Task: estimate the SevenNet-0+D3(BJ) (machine-learned potential) result for Sr6SnPbNF [F-43m] (remark: without LO-TO splitting).
Answer: highest optical phonon frequency at Γ 338 cm-1